Simulation summary

GaSb/Zn₀.₁₂₅Cd₀.₆₂₅Mg₀.₂₅Se heterojunction on a (110) GaSb substrate; HSE06 + spin-orbit coupling; valence band discontinuity ΔE_v (positive if higher in the first layer) 1.67 eV; calculated band gap E_g of the first layer 0.593 eV; calculated band gap E_g of the second layer 1.80 eV
Ga₀.₅₆₂₅Al₀.₄₃₇₅As/Cd₀.₆₂₅Mg₀.₃₇₅S₀.₅₆₂₅Se₀.₄₃₇₅ heterojunction on a (110) In₀.₆₈₇₅Al₀.₃₁₂₅P substrate; HSE06 + spin-orbit coupling; valence band discontinuity ΔE_v (positive if higher in the first layer) 1.33 eV; calculated band gap E_g of the first layer 1.59 eV; calculated band gap E_g of the second layer 2.41 eV
β-Al1.25In0.25Ga0.5O3/β-AlGaO3 on β-Ga2O3(001); a dielectric-dependent hybrid + spin-orbit coupling (remark: this method failed a lab check: barrier for holes); valence band discontinuity ΔE_v (positive if higher in the first layer) -0.105 eV
Hg₀.₂₅Mg₀.₇₅S₀.₈₇₅Te₀.₁₂₅/AlSb₀.₆₂₅P₀.₃₇₅ heterojunction on a (110) InP substrate; HSE06 + spin-orbit coupling; valence band discontinuity ΔE_v (positive if higher in the first layer) -1.29 eV; calculated band gap E_g of the first layer 2.18 eV; calculated band gap E_g of the second layer 1.37 eV
Mg₀.₇₅Hg₀.₂₅Se/AlSb heterojunction on a (110) GaSb substrate; HSE06 + spin-orbit coupling; valence band discontinuity ΔE_v (positive if higher in the first layer) -1.73 eV; calculated band gap E_g of the first layer 2.00 eV; calculated band gap E_g of the second layer 1.43 eV
β-Ga₀.₅Al₁.₅O₃/β-Ga₀.₇₅Al₁.₂₅O₃ heterojunction on a (001) β-Al₀.₅Ga₁.₅O₃ substrate; a dielectric-dependent hybrid + spin-orbit coupling (remark: this method failed a lab check: barrier for holes); valence band discontinuity ΔE_v (positive if higher in the first layer) -0.0996 eV
Al0.6875Ga0.3125As0.4375P0.5625/In0.5Al0.5As0.625P0.375 on In0.3125Al0.6875P(110); HSE06 + spin-orbit coupling; valence band discontinuity ΔE_v (positive if higher in the first layer) -0.402 eV; calculated band gap E_g of the first layer 2.02 eV
Ge₀.₉₀₆₂₅Si₀.₀₉₃₇₅/Hg₀.₃₁₂₅Zn₀.₆₈₇₅S₀.₀₆₂₅Se₀.₉₃₇₅ heterojunction on a (110) Ge substrate; HSE06 + spin-orbit coupling; valence band discontinuity ΔE_v (positive if higher in the first layer) 0.973 eV; calculated band gap E_g of the first layer 0.749 eV; calculated band gap E_g of the second layer 1.29 eV
BaTiO₃/BaSnO₃ heterojunction on a (001) SrSnO₃ substrate; a dielectric-dependent hybrid + spin-orbit coupling; valence band discontinuity ΔE_v (positive if higher in the first layer) 0.824 eV; calculated band gap E_g of the first layer 3.11 eV; calculated band gap E_g of the second layer 3.46 eV
Ga₀.₀₆₂₅Al₀.₉₃₇₅N/GaN heterojunction on a (10−10) Al₀.₆₈₇₅Ga₀.₃₁₂₅N substrate; HSE06 + spin-orbit coupling (remark: this method failed a lab check: barrier for holes); valence band discontinuity ΔE_v (positive if higher in the first layer) -0.867 eV
ZnSe/Al0.4375Ga0.5625As on GaAs(110); HSE06 + spin-orbit coupling; valence band discontinuity ΔE_v (positive if higher in the first layer) -0.777 eV; calculated band gap E_g of the first layer 2.32 eV; calculated band gap E_g of the second layer 1.92 eV
β-Al0.75Ga1.25O3/β-Al1.5Ga0.5O3 on β-Al0.75Ga1.25O3(−201); a dielectric-dependent hybrid + spin-orbit coupling (remark: this method failed a lab check: barrier for holes); valence band discontinuity ΔE_v (positive if higher in the first layer) 0.261 eV
Al0.0625Ga0.9375N/In0.25Al0.75N on GaN(0001); HSE06 + spin-orbit coupling (remark: this method failed a lab check: barrier for holes); valence band discontinuity ΔE_v (positive if higher in the first layer) 0.189 eV
Ge/Mg₀.₃₇₅Cd₀.₆₂₅S heterojunction on a (110) GaAs substrate; HSE06 + spin-orbit coupling; valence band discontinuity ΔE_v (positive if higher in the first layer) 2.26 eV; calculated band gap E_g of the first layer 0.711 eV; calculated band gap E_g of the second layer 2.81 eV
Zn₀.₇₅Mg₀.₂₅O/ZnO heterojunction on a (0001) Cd₀.₁₈₇₅Zn₀.₈₁₂₅O substrate; HSE06 + spin-orbit coupling (remark: this method failed a lab check: barrier for holes); valence band discontinuity ΔE_v (positive if higher in the first layer) -0.205 eV
β-Ga₂O₃/β-AlGa₀.₇₅In₀.₂₅O₃ heterojunction on a (010) β-Ga₂O₃ substrate; a dielectric-dependent hybrid + spin-orbit coupling (remark: this method failed a lab check: barrier for holes); valence band discontinuity ΔE_v (positive if higher in the first layer) 0.0690 eV